The reaction O-H* + MoCl5 → O-MoCl4* + HCl at a full inhibitor layer of ethanol (bound by EtOH + OH* → C2H5O* + H2O; 3.4 per nm²) on a-SiO₂ with an OH site density of 4.1 sites/nm² (1.45 nm² supercell, gas pressure 10 Pa) was studied in transition-state theory on HSE06-D3(BJ)//r2SCAN+rVV10 (remark: not checked against measurements; one patch of a glass that a learned potential made; other bonds change too; the slab has a lower form; with estimated vibrations), where its log10 of the net rate per site in s⁻¹, ignoring competing reactions (250 °C) equals -12.5, its log10 of the net rate per site in s⁻¹, ignoring competing reactions (400 °C) equals -9.8 and its log10 of the net rate per site in s⁻¹, ignoring competing reactions (550 °C) equals -8.1.

The reaction O-H* + WCl5 → O-WCl4* + HCl on a-Al₂O₃ with an OH site density of 7.2 sites/nm² (1.11 nm² supercell, gas pressure 10 Pa) was studied in transition-state theory on HSE06-D3(BJ)//r2SCAN+rVV10 (remark: r2SCAN+rVV10 missed its lab check on sticking probabilities; a lower path may exist; includes a surface proton's move; one patch of a glass that a learned potential made; the adsorbed molecule has a nearly broken bond; the slab has a lower form; with estimated vibrations), where its log10 of the net rate per site in s⁻¹, ignoring competing reactions (150 °C) equals 3.0, its log10 of the net rate per site in s⁻¹, ignoring competing reactions (250 °C) equals 4.0, its log10 of the net rate per site in s⁻¹, ignoring competing reactions (350 °C) equals 4.0 and its log10 of the net rate per site in s⁻¹, ignoring competing reactions (450 °C) equals 4.0.

The reaction HfCl4 → HfCl3* + Cl* at a full inhibitor layer of trimethoxy(propyl)silane (bound by Si(nPr)(OMe)3 → SiC6H15O3* + ½ H2; 1.9 per nm²) on clean Ru(0001) (1.57 nm² supercell, gas pressure 10 Pa) was studied in transition-state theory on r2SCAN+rVV10 (remark: not checked against measurements; from a constrained structure, not a true saddle; the inhibitors move aside, over an unknown barrier; the top may be a constrained point on the way into the layer; with estimated vibrations), where its log10 of the net rate per site in s⁻¹, ignoring competing reactions (150 °C) equals 3.0, its log10 of the net rate per site in s⁻¹, ignoring competing reactions (250 °C) equals 2.5 and its log10 of the net rate per site in s⁻¹, ignoring competing reactions (350 °C) equals 2.2.

Within transition-state theory on rev-vdW-DF2//r2SCAN+rVV10, the reaction O-H* + HfCp2Me2 → O-Hf(C5H5)Me2* + CpH (HfCp2Me2 = bis(cyclopentadienyl)dimethylhafnium) at a full inhibitor layer of acetylacetone (enol) (bound by Hacac + OH* → C5H7O2* + H2O; 3.3 per nm²), less one molecule per cell, on a-HfO₂ with an OH site density of 6.7 sites/nm² (1.19 nm² supercell, gas pressure 10 Pa) (remark: not checked against measurements; from a constrained structure, not a true saddle; one patch of a glass that a learned potential made; the final products' energy is unknown; with estimated vibrations) is found to have a log10 of the net rate per site in s⁻¹, ignoring competing reactions (150 °C) of -47.3, a log10 of the net rate per site in s⁻¹, ignoring competing reactions (250 °C) of -38.8 and a log10 of the net rate per site in s⁻¹, ignoring competing reactions (350 °C) of -33.0.

The reaction Hf(NEtMe)4 → C12H31HfN4* + H* (by C-H scission; Hf(NEtMe)4 = tetrakis(ethylmethylamido)hafnium) at a full inhibitor layer of trimethoxy(propyl)silane (bound by Si(nPr)(OMe)3 → SiC5H13O2* + CH2O* + ½ H2; 2.0 per nm²) on bare W(110) (1.48 nm² cell, gas at 10 Pa) was studied in transition-state theory on optB88-vdW//r2SCAN+rVV10 (remark: not checked against measurements; a product has no bond to the surface, and might desorb; an unconfirmed saddle; assumes that the H is carried off; the inhibitors move aside, over an unknown barrier; with estimated vibrations), where its log10 of the net rate per site in s⁻¹, ignoring competing reactions (150 °C) equals -8.9, its log10 of the net rate per site in s⁻¹, ignoring competing reactions (250 °C) equals -8.6 and its log10 of the net rate per site in s⁻¹, ignoring competing reactions (350 °C) equals -8.4.

The reaction [C2H3O2]* + Mo(C6H6)2 → [C2H3O2]Mo(C6H6)* + C6H6 at a full inhibitor layer of acetic acid (bound by AcOH → C2H3O2* + ½ H2; 5.6 per nm²), less one molecule per cell, on bare TiN(100) slab (1.78 nm² supercell, gas pressure 10 Pa) was studied in transition-state theory on optB88-vdW//r2SCAN+rVV10 (remark: not checked against measurements; a structure isn't fully relaxed; from a constrained structure, not a true saddle; its electronic state is in doubt; with estimated vibrations), where its log10 of the net rate per site in s⁻¹, ignoring competing reactions (150 °C) equals -28.1, its log10 of the net rate per site in s⁻¹, ignoring competing reactions (250 °C) equals -22.0 and its log10 of the net rate per site in s⁻¹, ignoring competing reactions (350 °C) equals -18.4.

The reaction HfCl4 → HfCl4* (between the inhibitors) at a full inhibitor layer of 3-hexyne (bound by hexyne → C6H9* + ½ H2; 3.3 per nm²), less one molecule per cell, on bare Mo(110) (1.54 nm² cell, gas at 10 Pa) was studied in transition-state theory on r2SCAN+rVV10 (remark: not checked against measurements; from a constrained structure, not a true saddle; the top may be a constrained point on the way into the layer; with estimated vibrations), where its log10 of the net rate per site in s⁻¹, ignoring competing reactions (150 °C) equals 2.9, its log10 of the net rate per site in s⁻¹, ignoring competing reactions (250 °C) equals 2.3 and its log10 of the net rate per site in s⁻¹, ignoring competing reactions (350 °C) equals 2.0.

The reaction N-H* + Hf(NMe2)4 → N-Hf(NMe2)3* + HNMe2 (Hf(NMe2)4 = tetrakis(dimethylamido)hafnium) at a full inhibitor layer of (dimethylamino)trimethylsilane (bound by SiMe3(NMe2) + H* → SiC3H9* + C2H7N; 2.0 per nm²) on β-Si₃N₄(0001) with surface group densities of 6.0 nm⁻² (OH) and 6.0 nm⁻² (NH) (1.50 nm² supercell, gas pressure 10 Pa) was studied in transition-state theory on rev-vdW-DF2//r2SCAN+rVV10 (remark: not checked against measurements; from a constrained structure, not a true saddle; the final products' energy is unknown; the slab has a lower form; with estimated vibrations), where its log10 of the net rate per site in s⁻¹, ignoring competing reactions (150 °C) equals -70.5, its log10 of the net rate per site in s⁻¹, ignoring competing reactions (250 °C) equals -57.6 and its log10 of the net rate per site in s⁻¹, ignoring competing reactions (350 °C) equals -48.8.